Pca2₁ Hf0.5Zr0.5O2 with 6.25% Sn on the cation sites, (111) film, -2% biaxial strain, Hf15Zr15Sn2O64 SQS cell, homogeneous polarization switching via the tetragonal phase; r²SCAN+rVV10; average volume per cation in the transition-state structure: 33.31 Å3; calculated bandgap (at the transition state): 4.5 eV
monoclinic ZrO2 (P21/c), Cl on O's site next to a vacancy of O, charge 0, spin 1/2, on the O site with 3 Zr at a mean 2.09 Å and the O site with 3 Zr at a mean 2.09 Å, about C1 symmetry, nucleus: Zr with 5 O at 2.11 to 2.34 Å and 1 Cl at 2.42 Å, with the most spin; PBEsol on HSE06 geometries (remark: hardly checked against measurements for such a metal; much of the isotropic part may be the PAW potential's error; the isotropic part is numerically unsure by about 3 MHz; the orbital term is left out, and may be large; the isotropic part lacks core polarization); ⁹¹Zr Fermi contact term A_iso: 27.7 MHz
six-coordinated surface site of ScF3(100), reaction Sc* + PMe3(g) → Sc(PMe3)* at a top Sc atom (originally bonded to 6 F), lateral cell area of 1.62 nm²; r²SCAN+rVV10 (remark: not checked against measurements; a state may be metastable); reaction energy of the ligand's uptake: -1.24 eV
antiparallel bilayer of CdI2-type ZnBr2 on HfSe2 with AbC AcB stacking, site order bottom to top, uppercase = anion, coherently strained layers; rev-vdW-DF2 (remark: not checked against measurements); potential step ΔV (upper minus lower vacuum): 119.8 mV; rigid-layer shear mode frequency: 14.1 cm-1; ω_LBM (rigid layers): 28.4 cm-1
Pb2ZrTiO6 (R3m), Pt on Zr's site, in the growth that favours it most, with chemical potentials relative to the elements of -0.12 eV for Pt and -9.04 eV for Zr; r²SCAN with HSE06 band edges (remark: not checked against measurements); defect formation energy at the valence band maximum (q = +3): -1.16 eV; defect formation energy at the valence band maximum (q = +2): -0.73 eV; defect formation energy at the valence band maximum (q = 0): 0.42 eV; defect formation energy at the valence band maximum (q = -1): 3.05 eV; defect formation energy at the valence band maximum (q = -2): 5.49 eV; defect formation energy at the valence band maximum (q = -3): 7.43 eV
gaseous ZrCpBr3, name: tribromo(cyclopentadienyl)zirconium; binary-encounter-Bethe (BEB) theory on G0W0 levels//ωB97X-D3(BJ) (remark: not checked against measurements); 70 eV total electron ionisation (EI) cross-section: 28.8 Å²; 100 eV total electron ionisation (EI) cross-section: 27.3 Å²; 200 eV total electron ionisation (EI) cross-section: 20.8 Å²; 500 eV total electron ionisation (EI) cross-section: 11.9 Å²; 1000 eV total electron ionisation (EI) cross-section: 7.13 Å²
zinc-blende ZnS, Ag replacing Zn (Ag_Zn), charge -1, atom: S with 3 Zn at 2.28 Å and 1 Ag at 2.49 Å, 2.5 Å from the defect; PBEsol ΔSCF on r²SCAN geometries (remark: such values missed their lab check, which had only other elements); S 2p core-level shift (CLS) referenced to the ideal bulk crystal: -0.77 eV
unmodified silver (111), ordered monolayer of the alcohol C8H18O (R-OH → RO* + ½ H2, R = octyl), molecular coverage 4.63 nm⁻², 1 per periodic cell; optB88-vdW on rev-vdW-DF2 geometries (remark: not checked against measurements); reaction energy per molecule relative to the uncoated surface and gas-phase molecules (negative = favorable): -0.71 eV